{"formula": "Na₂OsO₅", "sg": "#15", "case": "NM calculation", "xc": "r2SCAN", "density [g/cm³]": 4.52, "cohesive energy [eV/atom]": 4.38}
{"formula": "Rb₂LiScCl₆", "sg": "#225", "xc": "r2SCAN+rVV10", "density [g/cm³]": 2.89, "energy above competing phases [meV/atom]": -18, "cohesive energy [eV/atom]": 3.96}
{"formula": "Ta₄Sn", "sg": "#12", "xc": "r2SCAN", "density [g/cm³]": 14.95, "energy above competing phases [meV/atom]": 127, "cohesive energy [eV/atom]": 6.98, "states at Fermi level [per eV per atom]": 0.83}
{"formula": "alpha-strontium metatantalate", "xc": "r2SCAN+rVV10", "density [g/cm³]": 7.72, "energy above competing phases [meV/atom]": -33, "cohesive energy [eV/atom]": 7.31}
{"formula": "Ta₃Al₂Si₄", "sg": "#5", "xc": "r2SCAN", "density [g/cm³]": 8.71, "energy above competing phases [meV/atom]": 40, "cohesive energy [eV/atom]": 5.91, "states at Fermi level [per eV per atom]": 0.16}
{"formula": "Mn₂Zn₅Ga", "sg": "#55", "xc": "r2SCAN", "density [g/cm³]": 7.51, "energy above competing phases [meV/atom]": -4, "cohesive energy [eV/atom]": 2.20, "states at Fermi level [per eV per atom]": 0.26}
{"formula": "Sc₃SbTe₃", "sg": "#214", "xc": "r2SCAN+rVV10", "density [g/cm³]": 5.32, "energy above competing phases [meV/atom]": 8, "cohesive energy [eV/atom]": 4.60, "states at Fermi level [per eV per atom]": 0.06}
{"formula": "SrIr₂Ge₂", "sg": "#139", "xc": "r2SCAN+rVV10", "density [g/cm³]": 10.93, "energy above competing phases [meV/atom]": -101, "cohesive energy [eV/atom]": 5.77, "states at Fermi level [per eV per atom]": 0.24}
{"formula": "Ag₃NbTe₂Se₂", "sg": "#35", "xc": "r2SCAN+rVV10", "density [g/cm³]": 5.71, "energy above competing phases [meV/atom]": 75, "cohesive energy [eV/atom]": 3.68}
{"formula": "Mo₃Co₃C", "sg": "#227", "xc": "r2SCAN", "density [g/cm³]": 9.38, "energy above competing phases [meV/atom]": 60, "cohesive energy [eV/atom]": 5.52, "states at Fermi level [per eV per atom]": 0.91}
{"formula": "TmNiIr", "sg": "#74", "xc": "r2SCAN", "density [g/cm³]": 14.62, "energy above competing phases [meV/atom]": -15, "states at Fermi level [per eV per atom]": 0.85}
{"formula": "Ti5N2", "sg": "C2/c", "xc": "PBEsol", "density [g/cm³]": 4.94, "energy above competing phases [meV/atom]": 32, "states at Fermi level [per eV per atom]": 0.57}
{"formula": "Ba2Mn2Bi2O", "sg": "P63/mmc", "xc": "r2SCAN", "density [g/cm³]": 6.72, "energy above competing phases [meV/atom]": -40, "cohesive energy [eV/atom]": 3.82}
{"formula": "BaMg5Ga2", "sg": "Immm", "xc": "r2SCAN", "density [g/cm³]": 3.30, "energy above competing phases [meV/atom]": -18, "cohesive energy [eV/atom]": 2.30, "states at Fermi level [per eV per atom]": 0.40}
{"formula": "PdPt₃", "sg": "#139", "xc": "r2SCAN", "density [g/cm³]": 18.89, "energy above competing phases [meV/atom]": -1, "cohesive energy [eV/atom]": 5.29, "states at Fermi level [per eV per atom]": 1.39}
{"formula": "Cu6AlO8", "sg": "Immm", "xc": "r2SCAN", "density [g/cm³]": 4.95, "energy above competing phases [meV/atom]": 109, "cohesive energy [eV/atom]": 4.37, "states at Fermi level [per eV per atom]": 0.03}
{"formula": "Ca₂HgSe₃", "sg": "#15", "xc": "r2SCAN+rVV10", "density [g/cm³]": 5.70, "energy above competing phases [meV/atom]": 96, "cohesive energy [eV/atom]": 3.76}
{"formula": "Sb₂Se", "sg": "#164", "xc": "r2SCAN+rVV10", "density [g/cm³]": 6.14, "energy above competing phases [meV/atom]": 19, "cohesive energy [eV/atom]": 2.89, "states at Fermi level [per eV per atom]": 0.04}
{"formula": "Cu₃VO₆", "sg": "#36", "xc": "r2SCAN", "density [g/cm³]": 4.50, "energy above competing phases [meV/atom]": 64, "cohesive energy [eV/atom]": 4.63}
{"formula": "Li₂GeTe₃", "sg": "#12", "xc": "r2SCAN+rVV10", "density [g/cm³]": 5.29, "energy above competing phases [meV/atom]": 140, "cohesive energy [eV/atom]": 2.94, "states at Fermi level [per eV per atom]": 0.54}
{"formula": "CeFe₆Ga₆", "sg": "#71", "xc": "r2SCAN", "density [g/cm³]": 7.84, "energy above competing phases [meV/atom]": 31, "cohesive energy [eV/atom]": 4.01, "states at Fermi level [per eV per atom]": 0.55}
{"formula": "Ti₄PdZn", "sg": "#123", "xc": "r2SCAN+rVV10", "density [g/cm³]": 6.35, "energy above competing phases [meV/atom]": -5, "cohesive energy [eV/atom]": 4.62, "states at Fermi level [per eV per atom]": 0.70}
{"formula": "TiSe₅", "sg": "#63", "xc": "rev-vdW-DF2", "density [g/cm³]": 5.05, "energy above competing phases [meV/atom]": -11, "states at Fermi level [per eV per atom]": 0.01}
{"formula": "Sm₁₆OsZn₇Sb₃₂", "sg": "#121", "xc": "r2SCAN+rVV10", "density [g/cm³]": 7.74, "energy above competing phases [meV/atom]": 33, "states at Fermi level [per eV per atom]": 0.32}
{"formula": "potassium thioantimonite", "sg": "#198", "xc": "r2SCAN+rVV10", "density [g/cm³]": 2.69, "energy above competing phases [meV/atom]": -107, "cohesive energy [eV/atom]": 3.29}
{"formula": "GaAsSe", "sg": "#55", "xc": "r2SCAN+rVV10", "density [g/cm³]": 5.09, "energy above competing phases [meV/atom]": -1, "cohesive energy [eV/atom]": 3.42}
{"formula": "Zr₈TaSi₇O₃₂", "sg": "#82", "xc": "PBE0", "density [g/cm³]": 5.61, "energy above competing phases [meV/atom]": 104}
{"formula": "barium arsenate", "sg": "#166", "measured": "density 5.612 g/cm³ (trigonal)", "xc": "r2SCAN+rVV10", "density [g/cm³]": 5.67, "energy above competing phases [meV/atom]": -184, "cohesive energy [eV/atom]": 5.33}
{"formula": "TiGa₄C₄", "sg": "#164", "xc": "PBEsol", "density [g/cm³]": 5.95, "energy above competing phases [meV/atom]": 446, "states at Fermi level [per eV per atom]": 0.15}
{"formula": "LiMnI3", "sg": "R-3", "xc": "r2SCAN+U+rVV10", "density [g/cm³]": 4.73, "energy above competing phases [meV/atom]": 30}
{"formula": "Nb₄InC₂As", "sg": "#187", "xc": "r2SCAN", "density [g/cm³]": 8.03, "energy above competing phases [meV/atom]": 13, "cohesive energy [eV/atom]": 6.41, "states at Fermi level [per eV per atom]": 0.42}
{"formula": "Zr₇TaN₈", "sg": "#225", "xc": "r2SCAN", "density [g/cm³]": 8.16, "energy above competing phases [meV/atom]": 59, "cohesive energy [eV/atom]": 7.20, "states at Fermi level [per eV per atom]": 0.35}